Computed values

Ir(C2H4)2Cp adsorbed on Ir(211) precovered with 5.5 H per nm², cell cross-section 1.82 nm^2
functional: rev-vdW-DF2
minimum Ir(ads)-Ir(surf) bond distance: 2.63 Å
nearest surface Ir distance from adsorbate C: 2.07 Å
maximum Ir-C bond length within the adsorbate: 2.17 Å
d_max(C-C) within the adsorbate: 1.53 Å